DFT results

In experiments on AgInS2 (chalcopyrite, I-42d), the bulk modulus is 54.1 GPa. With DFT-r2SCAN, we obtain for AgInS₂ (silver indium sulfide) (space group R3̄m, No. 166) a first-order pressure coefficient of the electronic gap of 48.7 meV/GPa, a computed derivative of the band gap with respect to ln V of -2.75 eV, a computed derivative of the smallest direct gap with respect to ln V of -1.95 eV and a bulk modulus (K) of 56.5 GPa.